Calculated properties

| Crystal | System | Method | Remark | ΔEB(O 1s, initial state) with respect to the pristine-film O average [eV] | Defect-induced initial-state shift in the O 1s binding energy of the same atom [eV] |
|---|---|---|---|---|---|
| a-InGaZnO (In:Ga:Zn = 1:4:1) | O atom (bonded to 1 In and 2 Ga; 2.94 Å from the defect) at interstitial H (charge -1; as a hydroxyl; nearest metals Ga at 2.5 Å, Ga at 2.7 Å, In at 2.7 Å, In at 2.7 Å and Zn at 2.8 Å) | r2SCAN | not checked against measurements; a learned potential made the glass; metals trap two of the electrons, and in HSE06 such forms are almost never as stable as charge +1; includes a lasting rearrangement of the glass; without the cell's charged background, about 0.2 eV higher per unit of positive charge; with the core hole its sign may differ | -0.51 | -0.37 |
| amorphous In-Ga-Zn oxide (In:Ga:Zn = 2:3:1) | O atom (bonded to 3 Ga; 3.43 Å from the defect) at an O vacancy holding two H (charge +2; as one H on metal and a hydroxyl; the missing O was bonded to 2 In and 2 Ga; nearest metals Ga at 1.9 Å, Ga at 2.4 Å, In at 2.5 Å, In at 3.0 Å and In at 3.4 Å) | r2SCAN | not checked against measurements; a learned potential made the glass; without the cell's charged background, about 0.2 eV higher per unit of positive charge; with the core hole its sign may differ | 0.20 | 0.31 |
| amorphous In-Zn oxide (In:Zn = 2:1) | O atom (bonded to 2 In and 1 Zn; 3.87 Å from the defect) at an O vacancy (charge +2; the missing O was bonded to 3 In and 1 Zn; nearest metals In at 2.0 Å, Zn at 2.4 Å, In at 2.5 Å, In at 2.6 Å and Zn at 3.2 Å) | r2SCAN | not checked against measurements; a learned potential made the glass; without the cell's charged background, about 0.2 eV higher per unit of positive charge; with the core hole its sign may differ | -0.23 | 0.00 |
| amorphous ternary oxide containing indium and zinc in a mole ratio of 5 to 1 | O atom (bonded to 3 In and 1 Zn; 3.72 Å from the defect) at an O vacancy with one H 2.1 Å away (charge -1; as H on metal; the missing O was bonded to 3 In; the metals nearest to the vacant site are In at 1.7 Å, In at 1.8 Å, In at 2.2 Å, In at 3.6 Å and In at 3.9 Å) | r2SCAN | not checked against measurements; a learned potential made the glass; the structure isn't a minimum in HSE06; metals trap two of the electrons, and in HSE06 such forms are almost never as stable as charge +1; without the cell's charged background, about 0.2 eV higher per unit of positive charge; with the core hole its sign may differ | -0.32 | 0.20 |
| a-InGaZnO (In:Ga:Zn = 10:1:1) | O atom (bonded to 3 In; 3.55 Å from the defect) at interstitial H (charge +1; as a hydroxyl; nearest metals Zn at 2.5 Å, In at 2.8 Å, In at 2.9 Å, In at 3.0 Å and In at 3.0 Å) | r2SCAN | not checked against measurements; a learned potential made the glass; the structure isn't a minimum in HSE06; includes a lasting rearrangement of the glass; without the cell's charged background, about 0.2 eV higher per unit of positive charge; with the core hole its sign may differ | -0.18 | 0.05 |
| a-InGaZnO (In:Ga:Zn = 5:1:6) | O atom (bonded to 4 In; 2.88 Å from the defect) at interstitial H (charge +1; as a hydroxyl; nearest metals Ga at 2.6 Å, In at 2.7 Å, In at 2.8 Å, In at 2.9 Å and Zn at 3.3 Å) | r2SCAN | not checked against measurements; a learned potential made the glass; without the cell's charged background, about 0.2 eV higher per unit of positive charge; with the core hole its sign may differ | -0.25 | -0.04 |
| amorphous ternary oxide containing indium and zinc in a mole ratio of 1 to 5 | O atom (bonded to 2 In and 2 Zn; 3.40 Å from the defect) at an O vacancy holding one H (charge -1; as H on metal; the missing O was bonded to 2 In and 2 Zn; nearest metals Zn at 1.8 Å, In at 2.3 Å, In at 2.4 Å, Zn at 2.7 Å and Zn at 3.6 Å) | r2SCAN | not checked against measurements; a learned potential made the glass; it may ionize in a larger cell; metals trap two of the electrons, and in HSE06 such forms are almost never as stable as charge +1; without the cell's charged background, about 0.2 eV higher per unit of positive charge; with the core hole its sign may differ | -0.27 | -0.43 |
| a-InGaZnO (In:Ga:Zn = 1:3:6) | O atom (bonded to 1 In, 1 Ga and 2 Zn; to 1 In, 2 Ga and 1 Zn without the defect; 3.92 Å from the defect) at interstitial H (charge +1; as a hydroxyl; nearest metals Zn at 2.4 Å, Zn at 2.4 Å, Zn at 2.5 Å, In at 2.8 Å and Ga at 2.8 Å) | r2SCAN | not checked against measurements; a learned potential made the glass; includes a lasting rearrangement of the glass; without the cell's charged background, about 0.2 eV higher per unit of positive charge; with the core hole its sign may differ | -0.08 | 0.35 |
| amorphous ternary oxide containing indium and gallium in a mole ratio of 1 to 5 | O atom (bonded to 1 In and 2 Ga; 2.95 Å from the defect) at interstitial H (charge -1; as H on metal; nearest metals In at 1.7 Å, Ga at 2.3 Å, Ga at 2.7 Å, Ga at 2.9 Å and Ga at 3.0 Å) | r2SCAN | not checked against measurements; a learned potential made the glass; usually not the lowest form at this charge; includes a lasting rearrangement of the glass; without the cell's charged background, about 0.2 eV higher per unit of positive charge; with the core hole its sign may differ | -0.42 | 0.02 |
| amorphous In-Zn oxide (In:Zn = 1:1) | O atom (bonded to 3 In and 1 Zn; 3.50 Å from the defect) at an O vacancy holding one H (charge +1; as H on metal; the missing O was bonded to 3 In and 1 Zn; nearest metals Zn at 1.8 Å, In at 2.2 Å, In at 2.3 Å, In at 2.8 Å and In at 2.9 Å) | r2SCAN | not checked against measurements; a learned potential made the glass; without the cell's charged background, about 0.2 eV higher per unit of positive charge; with the core hole its sign may differ | 0.14 | -0.06 |
| amorphous ternary oxide containing gallium and zinc in a mole ratio of 1 to 2 | O atom (bonded to 1 Ga and 3 Zn; to 1 Ga and 2 Zn without the defect; 3.51 Å from the defect) at interstitial H (charge -1; as a hydroxyl; nearest metals Zn at 2.4 Å, Zn at 2.5 Å, Zn at 2.6 Å, Zn at 2.6 Å and Ga at 3.2 Å) | r2SCAN | not checked against measurements; a learned potential made the glass; metals trap two of the electrons, and in HSE06 such forms are almost never as stable as charge +1; includes a lasting rearrangement of the glass; without the cell's charged background, about 0.2 eV higher per unit of positive charge; with the core hole its sign may differ | 0.46 | 0.67 |
| amorphous ternary oxide containing gallium and zinc in a mole ratio of 2 to 1 | O atom (bonded to 2 Ga and 1 Zn; 3.59 Å from the defect) at an O vacancy (charge 0; the missing O was bonded to 2 Ga and 2 Zn; nearest metals Ga at 1.6 Å, Ga at 1.8 Å, Zn at 2.5 Å, Zn at 2.6 Å and Zn at 2.8 Å) | r2SCAN | not checked against measurements; a learned potential made the glass; with the core hole its sign may differ | -0.30 | 0.11 |